Simulation summary

With r2SCAN, we obtain for Sr2Mn2CP2 (space group C2/m) a ΔE$_f$ of -0.63 eV atom⁻¹.

Calculations on hexagonal scandium telluride Sc$_2$Te (space group #186) with MS-B86bl yield a ΔE$_f$ of -0.62 eV atom⁻¹.

Calculations on hexagonal magnesium zirconium sulfide MgZrS$_2$ (space group #194) with MACE-MPA-0+D3(BJ) (machine-learned potential) yield a ΔE$_f$ of -1.60 eV atom⁻¹.

With r2SCAN, we obtain for tetragonal Al$_2$AsGaP$_2$ (space group #107) a ΔE$_f$ of -0.22 eV atom⁻¹.

Calculations on K₂ScAlF₄Cl₄ (space group I4/mmm) with HSE06 yield a ΔE$_f$ of -2.90 eV atom⁻¹.

Calculations on orthorhombic intermetallic Au$_4$CuGa (space group #65) with MS-PBEl yield a ΔE$_f$ of -0.13 eV atom⁻¹.

With PBEsol, we obtain for trigonal CN$_3$Nb$_3$Ti (space group #156) a ΔE$_f$ of -1.19 eV atom⁻¹.

Calculations on monoclinic vanadium platinum germanide VPtGe (space group #11) with HSE06 yield a ΔE$_f$ of -0.56 eV atom⁻¹.

With PET-OMat-S (machine-learned potential), we obtain for tetragonal calcium carbide CaC$_2$ (space group #136) a ΔE$_f$ of -0.03 eV atom⁻¹. Experimentally, CaC2 (I4/mmm) has a formation enthalpy of -62.7 kJ/mol, or -0.217 eV/atom (298 K).

Calculations on hexagonal cesium cadmium antimonide CsCdSb (space group #186) with r2SCAN yield a ΔE$_f$ of -0.44 eV atom⁻¹.

With MACE-MPA-0 (machine-learned potential), we obtain for Ta2MoSiC4 (space group P3m1) a ΔE$_f$ of 0.08 eV atom⁻¹.

With PBEsol, we obtain for Zr2Al3Ga (space group Fmmm) a ΔE$_f$ of -0.48 eV atom⁻¹.

With optB88-vdW, we obtain for orthorhombic intermetallic W$_2$Nb$_3$Ni (space group #47) (remark: doubtful: it includes the strain energy of another functional's geometry) a ΔE$_f$ of 0.25 eV atom⁻¹.

With PBEsol, we obtain for trigonal intermetallic Pd$_2$AgCu$_2$In (space group #156) a ΔE$_f$ of -0.17 eV atom⁻¹.

Calculations on rhombohedral F$_2$HTl (space group #166) with r2SCAN yield a ΔE$_f$ of -1.81 eV atom⁻¹.

Calculations on tetragonal sodium lithium zinc sulfide NaLiZnS$_2$ (space group #119) with PBEsol yield a ΔE$_f$ of -1.03 eV atom⁻¹.

With r²SCAN+rVV10, we obtain for AsS (space group P63mc) (remark: doubtful: it includes the strain energy of another functional's geometry) a ΔE$_f$ of 0.41 eV atom⁻¹. When AsS (realgar (α), P21/c) is measured, the formation enthalpy is -31.3 kJ/mol (298 K).

With rVV10, we obtain for CIN (space group Pmmn) a ΔE$_f$ of 0.32 eV atom⁻¹. Measurements on CIN (R3m) find a formation enthalpy of 0.5742 eV/atom (298 K).

Calculations on Ca2Ti2SnO8 (space group C2/m) with LDA (remark: doubtful: it includes the strain energy of another functional's geometry) yield a ΔE$_f$ of -3.08 eV atom⁻¹.

Calculations on monoclinic SSe$_3$SiSn (space group #11) with r²SCAN+D3(BJ) yield a ΔE$_f$ of -0.44 eV atom⁻¹.

Calculations on monoclinic titanium niobium carbide Ti$_3$Nb$_2$C$_4$ (space group #12) with PET-MAD-S 1.6 (machine-learned potential) yield a ΔE$_f$ of -0.92 eV atom⁻¹.

Calculations on monoclinic lanthanum silver selenide La$_4$AgSe$_7$ (space group #12) with HSE06 (remark: doubtful: it includes the strain energy of another functional's geometry) yield a ΔE$_f$ of -1.85 eV atom⁻¹.

Calculations on CuCoSe2 (space group P-4m2) with LDA (remark: not the ground state; doubtful: it includes the strain energy of another functional's geometry) yield a ΔE$_f$ of -0.02 eV atom⁻¹.

With LDA, we obtain for gamma′-Co$_4$N a ΔE$_f$ of -0.05 eV atom⁻¹.

Calculations on tetragonal intermetallic CaAuIn$_3$ (space group #107) with SOGGA yield a ΔE$_f$ of -0.40 eV atom⁻¹.

Calculations on NiV2MoO6 (space group R3) with PBEsol (remark: not the ground state) yield a ΔE$_f$ of -1.89 eV atom⁻¹.

With rSCAN, we obtain for tetragonal GeP$_2$Pb (space group #122) (remark: doubtful: it includes the strain energy of another functional's geometry) a ΔE$_f$ of 0.07 eV atom⁻¹.

Calculations on Ba3SrAu2O (space group Cmmm) with MACE-MPA-0 (machine-learned potential) yield a ΔE$_f$ of -1.11 eV atom⁻¹.

Calculations on Ba2Pb4HfO8 (space group I4/mmm) with HSE06 yield a ΔE$_f$ of -1.91 eV atom⁻¹.

With LDA, we obtain for trigonal Cu$_4$Ge$_2$Ni$_5$Sb (space group #156) (remark: doubtful: it includes the strain energy of another functional's geometry) a ΔE$_f$ of -0.05 eV atom⁻¹.

With r2SCAN, we obtain for triclinic lead mercury selenide Pb$_3$HgSe$_4$ (space group #1) a ΔE$_f$ of -0.54 eV atom⁻¹.

With r²SCAN+D3(BJ), we obtain for Hf2TiTe6 (space group C2/m) (remark: doubtful: it includes the strain energy of another functional's geometry) a ΔE$_f$ of -0.93 eV atom⁻¹.